| crystal | case | functional | remark | ⁶⁷Zn C_Q [MHz] |
|---|---|---|---|---|
| a-In-Zn-O (cation ratio In:Zn = 1:1) | Zn atom (bonded to 4 O; 2.87 Å from the defect) at an O vacancy with one H 4.6 Å away (charge -1; as H on metal; the missing O was bonded to 3 In and 1 Zn; the metals nearest to the vacant site are In at 1.7 Å, In at 2.3 Å, In at 2.5 Å, In at 2.5 Å and Zn at 3.5 Å) | HSE06 on r2SCAN geometries | such values missed their lab check; a learned potential made the glass; it may ionize in a larger cell; metals trap two of the electrons, and in HSE06 such forms are almost never as stable as charge +1 | 29.4 |